wet-etch step in which aqueous OH⁻ breaks the Si-Ge bond of the SiGe cluster model Si(GeH3)(OH)2-GeH3, plus 2 explicit H2O, etchant conc. 1 M, proceeding associatively
functional: r2SCAN-D4/SMD//B3LYP-D4
remark: this method missed its lab check; in ωB97M-V/SMD it lies below a neighboring minimum, so is no barrier from that side
ΔG of TS2 vs. separated reactants (Si–Ge cleavage, 25 °C): -10.8 kJ mol⁻¹

hydrolytic Si–N scission mediated by aqueous H3PO4 in a Si(OH)3-NHSiF3 cluster representing silicon nitride, plus 3 explicit H2O, etchant conc. 1 M, proceeding associatively
functional: LC-ωPBE-D3(BJ)/SMD//B3LYP-D4
remark: this method missed its lab check; in ωB97M-V/SMD it lies below a neighboring minimum, so is no barrier from that side
Gibbs free energy of the second transition state (H transfer) relative to the separated reactants at 25 °C: 51.5 kJ mol⁻¹
ΔG(separated reactants → Si-N cleavage TS3) at 25 °C: 47.3 kJ mol⁻¹

aqueous-phase Si-O bond-breaking reaction between the HF2⁻ anion and Si(OH)3-OH, plus 4 explicit H2O, etchant conc. 1 M, proceeding associatively
functional: PBE0-D3(BJ)/SMD//B3LYP-D4
remark: this method missed its lab check; in ωB97M-V/SMD it lies below a neighboring minimum, so is no barrier from that side
Gibbs free energy of the second transition state (H transfer) relative to the separated reactants at 25 °C: 31.3 kJ mol⁻¹

the aqueous cleavage of the Ge-Ge bond of GeH(GeH3)2-GeH3 (a cluster model of germanium) by water (helped by H3PO4), 3 further explicit waters, etchant at 1 mol/L, direct path with no adduct
functional: PBE0-D3(BJ)/SMD//B3LYP-D4
remark: this method missed its lab check; in ωB97M-V/SMD it lies below a neighboring minimum, so is no barrier from that side
Gibbs free energy of the second transition state (H transfer) relative to the separated reactants at 25 °C: 154.7 kJ mol⁻¹

cleavage of the Si-O bond of Si(OH)2-O by HF with H3PO4 in aqueous solution, ring Si(OH)2O(SiH2O) (cluster model of strained SiO2), 3 additional explicit water molecules, 1 M preassociated etchant, associative pathway
functional: ωB97M-V/SMD//B3LYP-D4
remark: this method missed its lab check; in ωB97M-V/SMD it lies below a neighboring minimum, so is no barrier from that side
ΔG‡ of the second TS (Si–O scission with H transfer, 25 °C) measured from the separated reactants: -21.3 kJ mol⁻¹

the aqueous cleavage of the B-N bond of B(NH2)(OH)-NHB(NH2)2 (a cluster model of boron nitride) by water (helped by H3PO4), 3 further explicit waters, etchant at 1 mol/L, associative path
functional: ωB97M-V/SMD//B3LYP-D4
remark: this method missed its lab check; in ωB97M-V/SMD it lies below a neighboring minimum, so is no barrier from that side
Gibbs free energy of the second transition state (H transfer) relative to the separated reactants at 25 °C: -5.6 kJ mol⁻¹

the aqueous oxidation of the Ge-Ge bond of Ge(GeH3)(OH)F-GeH3 (a cluster model of germanium) by peracetic acid, 3 further explicit waters, etchant at 1 mol/L, multistep oxidation
functional: ωB97M-V/C-PCM//B3LYP-D4
remark: this method missed its lab check; probably too high, as this functional overestimates saddles with a long O-O bond
Gibbs free energy of TS2 (Ge–O formation, Ge–Ge and O–O cleavage, H transfer) relative to the separated reactants at 25 °C: 107.9 kJ mol⁻¹

Si-H scission by F⁻ (aq., SiH(SiH3)2-H cluster for Si), no added explicit waters, c(etchant) = 1 mol dm⁻³, via an associative pathway
functional: LC-ωPBE-D3(BJ)/SMD//B3LYP-D4
remark: this method missed its lab check; no saddle was found, so a constrained structure stands in for it; in ωB97M-V/SMD it lies below a neighboring minimum, so is no barrier from that side; with so few waters the separated reactants lie too high, so the etchant seems too reactive
ΔG of TS2 vs. separated reactants (Si–H cleavage, 25 °C): 74.2 kJ mol⁻¹

breaking of the Si–N bond of Si(NH2)2-NH by a water molecule with the aid of H3PO4 in aqueous medium (silicon nitride modeled as the ring cluster Si(NH2)2NH(SiH2NH)), plus 3 explicit H2O, etchant conc. 1 M, proceeding associatively
functional: PBE0-D3(BJ)/SMD//B3LYP-D4
remark: this method missed its lab check; in ωB97M-V/SMD it lies below a neighboring minimum, so is no barrier from that side
Gibbs free energy of the second transition state (H transfer) relative to the separated reactants at 25 °C: -20.4 kJ mol⁻¹
fourth transition-state free energy with respect to infinitely separated reactants (hydrogen transfer, 25 °C): -69.7 kJ mol⁻¹
relative Gibbs energy of TS5 (H transfer, 25 °C, separated reactants = 0): -89.6 kJ mol⁻¹

wet-etch step in which aqueous H2F3⁻ breaks the Si-O bond of the SiO2 cluster model Si(OSiH3)(OH)F-OSiH3, plus 3 explicit H2O, etchant conc. 1 M, proceeding associatively
functional: r2SCAN-D4/SMD//B3LYP-D4
remark: this method missed its lab check; in ωB97M-V/SMD it lies below a neighboring minimum, so is no barrier from that side
Gibbs free energy of the second transition state (H transfer) relative to the separated reactants at 25 °C: 20.3 kJ mol⁻¹

reaction of F⁻ with the Si(SiH3)3–Br cluster model of halogen-etched Si that breaks the Si–Br bond in water, plus 2 explicit H2O, etchant conc. 1 M, proceeding associatively
functional: LC-ωPBE-D3(BJ)/SMD//B3LYP-D4
remark: this method missed its lab check; no saddle was found, so a constrained structure stands in for it
ΔG of TS2 vs. separated reactants (Si–Br cleavage, 25 °C): -37.0 kJ mol⁻¹

the aqueous cleavage of the Sc-N bond of Sc(OH)2(H2O)-NHSc(OH)2(H2O) (a cluster model of ScN) by HF2⁻, 3 further explicit waters, etchant at 1 mol/L, a path on which the metal first binds the new group
functional: ωB97M-V/SMD//B3LYP-D4
remark: this method missed its lab check; includes the metal's uptake of water; the metal may hold too few waters; forms with a further bridge, which can be much lower, were left out
relative free energy of the second TS (reference: separated reactants), Sc–F bond forming as the Sc–O bond breaks, 25 °C: -81.6 kJ mol⁻¹
ΔG‡ for Sc-N cleavage with H transfer via TS3 measured from the separated reactants at 25 °C: -88.3 kJ mol⁻¹